First-principles data

We ran ωB97M-V/C-PCM//B3LYP-D4 on the aqueous cleavage of the Zn-O bond of Zn(OH)(H2O)2-OGa(OH)2(H2O) (a cluster model of an oxide of In, Ga, Zn or Sn, such as IGZO or ITO) by H2O2 (keeping its O-O bond) (3 further explicit waters, etchant at 1 mol/L, a path on which the metal first binds the new group) (remark: this method missed its lab check; the change with temperature is unreliable; the metal has fewer neighbors than in many solids, so may react far more easily than its film; the metal may hold too few waters; ωB97M-V's barriers on metals are below measured ones; forms with a further bridge, which can be much lower, were left out) and found that its decadic logarithm of the Eyring–Polanyi rate per bond in s⁻¹ at 80 °C with etchant at 1 mol dm⁻³ is 7.4.
When Si(GeH3)(OH)2–GeH3 + H2O (aqueous Si–Ge cleavage, SiGe cluster model) (no added explicit water, 1 mol L⁻¹ etchant, direct reaction path bypassing any adduct) is calculated with DLPNO-CCSD(T)/CBS//B3LYP-D4 plus ωB97M-V/SMD solvation (remark: this method missed its lab check; the change with temperature is unreliable; ωB97M-V's barriers for Ge and SiGe are far above those from measured etch rates), the log10 of the per-bond transition state theory rate in s⁻¹ at 80 °C in pure H2O is -7.7 and the log10 of the per-bond transition state theory rate in s⁻¹ at 160 °C in pure H2O is -4.7.
When SiF3–OSi(OH)3 + H2O (aqueous Si–O cleavage, SiO2 cluster model) (1 additional explicit water molecule(s), neat water, associative pathway) is calculated with ωB97M-V/C-PCM//B3LYP-D4 (remark: this method missed its lab check; the change with temperature is unreliable; the vibrations don't confirm a saddle), the log10 of the per-bond transition state theory rate in s⁻¹ at 80 °C in pure H2O is 2.8 and the log10 of the per-bond transition state theory rate in s⁻¹ at 160 °C in pure H2O is 3.1.
When the aqueous cleavage of the Zn-O bond of Zn(OH)(H2O)2-OZn(OH)(H2O)2 (a cluster model of an oxide of In, Ga, Zn or Sn, such as IGZO or ITO) by HF with H3O⁺ (3 additional explicit water molecules, 1 M preassociated etchant, incoming ligand binds to the metal first) is calculated with r2SCAN-D4/SMD//B3LYP-D4 (remark: this method missed its lab check; the change with temperature is unreliable; the metal has fewer neighbors than in many solids, so may react far more easily than its film; the metal may hold too few waters; ωB97M-V's barriers on metals are below measured ones; forms with a further bridge, which can be much lower, were left out), the base-10 logarithm of the per-bond Eyring rate in s⁻¹ at 80 °C and a pre-associated etchant concentration of 1 mol L⁻¹ is 8.0.
When Si-Si bond cleavage in SiH2(SiH3)-SiH3 (a cluster model of silicon) by OH⁻ in aqueous solution (6 additional explicit water molecules, 1 M etchant, associative mechanism) is calculated with ωB97M-V/C-PCM//B3LYP-D4 (remark: this method missed its lab check; the change with temperature is unreliable), the decadic logarithm of the Eyring–Polanyi rate per bond in s⁻¹ at 80 °C with etchant at 1 mol dm⁻³ is 3.0.
When the aqueous cleavage of the Sn-N bond of SnF3-NHSn(OH)3 (a cluster model of the oxidised surface of a nitride of Sn) by water (3 further explicit waters, in pure water, hydrolysis) is calculated with r2SCAN-D4/SMD//B3LYP-D4 (remark: this method missed its lab check; the change with temperature is unreliable; the metal has fewer neighbors than in many solids, so may react far more easily than its film; the metal may hold too few waters; ωB97M-V's barriers on metals are below measured ones; forms with a further bridge, which can be much lower, were left out), the log10 of the per-bond transition state theory rate in s⁻¹ at 80 °C in pure H2O is -0.5 and the log10 of the per-bond transition state theory rate in s⁻¹ at 160 °C in pure H2O is 2.1.
When W–O bond scission in WO2(OH)-OWO2OH, a molecular model of WO3, via acidic hydrolysis with H3O⁺ in water (hydrolysis reaction, 3 additional explicit waters, etchant concentration 1 mol/L) is calculated with PBE0-D3(BJ)/SMD//B3LYP-D4 (remark: this method missed its lab check; the change with temperature is unreliable; the metal has fewer neighbors than in many solids, so may react far more easily than its film; the metal may hold too few waters; ωB97M-V's barriers on metals are below measured ones; forms with a further bridge, which can be much lower, were left out), the decadic logarithm of the Eyring–Polanyi rate per bond in s⁻¹ at 80 °C with etchant at 1 mol dm⁻³ is 5.5 and the decadic logarithm of the Eyring–Polanyi rate per bond in s⁻¹ at 160 °C with etchant at 1 mol dm⁻³ is 4.8.
We ran r2SCAN-D4/SMD//B3LYP-D4 on the NH3-promoted aqueous-phase hydrolysis of the Ge-Si linkage in the Ge(OH)3-SiH3 cluster representing SiGe (3 additional explicit water molecules, 1 M etchant, associative mechanism) (remark: this method missed its lab check; the change with temperature is unreliable; ωB97M-V's barriers for Ge and SiGe are far above those from measured etch rates) and found that its decadic logarithm of the Eyring–Polanyi rate per bond in s⁻¹ at 80 °C with etchant at 1 mol dm⁻³ is -5.4.